Relaxed structures from a DFT study of rock-salt MgO with 4 Be for Mg in 16 formula units; one quasi-random cell, (001) film at 0% biaxial strain

They can include metastable forms, forms that only their symmetry keeps from distorting, and reference structures, such as a clean host or a free molecule. Many lattices were held, and may come from another functional. Learned potentials proposed many of the starting structures, and made any amorphous part.

A crystal, started in the rock salt structure (4 Be, 12 Mg and 16 O atoms), loosely relaxed in PBEsol while clamped as a (001) film:
32
Lattice="4.1545 4.1601 4.0928 4.2853 4.2686 -4.2908 -4.0505 4.1645 -4.1977" pbc="T T T"
Be 0.708 6.844 -6.857
O 2.283 10.323 -6.421
O 0.287 8.232 -6.304
Mg 2.279 10.443 -4.357
Mg -1.853 6.254 -4.301
Mg 2.156 6.215 -4.24
Mg 0.246 8.253 -4.23
O 4.403 10.449 -4.229
O -2.102 4.172 -4.057
O 0.12 6.23 -4.095
O 2.295 8.356 -4.041
Be 2.726 8.806 -2.579
Be -1.779 4.471 -2.454
O 6.282 10.428 -2.321
Mg 2.291 4.038 -2.231
O 2.187 6.031 -2.161
Mg 4.221 6.136 -2.227
O 4.165 8.225 -2.24
Mg 6.289 8.372 -2.208
O 2.18 10.282 -2.242
O -0.205 4.112 -2.122
Mg 0.176 6.263 -2.082
Be 0.532 8.646 -0.541
Mg 2.188 6.164 -0.175
Mg 4.214 8.34 -0.197
O 6.206 8.28 -0.164
O 0.039 1.875 -0.066
Mg 0.041 4.066 -0.063
O 2.098 4.07 -0.057
O 4.206 6.191 -0.106
Mg 4.096 6.215 1.929
O 4.093 4.139 2.188

A crystal, started in the rock salt structure (4 Be, 12 Mg and 16 O atoms), loosely relaxed in PBEsol while clamped as a (001) film:
32
Lattice="4.2515 4.2385 4.0999 4.1882 4.1901 -4.2978 -4.1475 4.0861 -4.2047" pbc="T T T"
Be 0.527 6.788 -6.873
O 2.136 10.198 -6.377
O 0.089 8.157 -6.327
Be 2.411 8.612 -6
O 2.188 8.315 -4.438
Mg 2.052 6.166 -4.256
Mg 4.227 8.33 -4.256
Mg -0.049 4.133 -4.196
Mg -1.993 6.189 -4.195
Mg 0.104 8.215 -4.248
O 4.317 10.474 -4.243
O 0.007 6.19 -4.098
O 6.217 10.476 -2.36
Mg 2.198 4.043 -2.205
O 2.127 6.041 -2.196
Mg 4.172 6.113 -2.226
O 4.105 8.225 -2.242
Mg 6.212 8.396 -2.194
O 2.117 10.296 -2.245
O -0.202 4.111 -2.071
Mg 0.113 6.27 -2.092
Be 2.653 8.812 -1.996
Be 0.51 8.648 -0.64
O 2.113 8.382 -0.49
Mg 2.178 6.232 -0.206
O 6.181 8.329 -0.157
O 0.03 1.863 -0.06
O 4.191 6.237 -0.092
Mg 6.33 6.336 -0.067
O 2.074 4.106 -0.026
Mg 4.127 6.304 1.94
O 4.083 4.232 2.121

A crystal, started in the rock salt structure (4 Be, 12 Mg and 16 O atoms), relaxed in PBEsol while clamped as a (001) film:
32
Lattice="4.1734 4.1619 4.0975 4.2664 4.2667 -4.2955 -4.0694 4.1627 -4.2024" pbc="T T T"
O 0.313 8.434 -6.565
O -1.786 6.337 -6.373
Be 1.84 7.975 -6.174
O 2.199 8.413 -4.685
O 0.105 6.261 -4.445
Mg 2.273 10.435 -4.438
Mg 2.313 6.368 -4.31
Mg 0.184 8.404 -4.34
Mg 0.078 4.184 -4.217
O 2.445 4.276 -4.225
Be 4.094 12.14 -3.973
Mg 4.337 6.449 -2.301
O 0.286 8.38 -2.326
O 4.399 8.584 -2.251
O 0.248 4.255 -2.219
Mg 0.03 6.253 -2.238
O 2.178 6.491 -2.23
O -1.916 2.217 -2.129
Mg 0.159 2.169 -2.105
Mg 2.228 4.255 -2.145
Be 3.83 9.994 -1.89
Be 1.727 8.023 -1.789
O 2.195 8.355 -0.337
O 4.3 6.333 -0.182
O 0.084 6.374 -0.158
Mg 0.053 4.274 -0.1
O 2.213 4.295 -0.108
Mg 2.023 2.063 0.002
O 0.056 2.271 -0.045
Mg 2.171 6.336 -0.046
O 2.113 2.269 2
Mg 2.206 4.284 2.017
